Calculated properties

* polar orthorhombic HfO₂ with Ce substituting for 6.25% of the cations, (111) film at 0% biaxial strain, one quasi-random Hf30Ce2O64 cell, single domain, axis 1 the long one and 3 along the polarization as counted from fluorite: GGA-PBEsol (remark: not checked against measurements) substrate-clamped piezoelectric constant d33,f in the out-of-plane direction -2.19 pm/V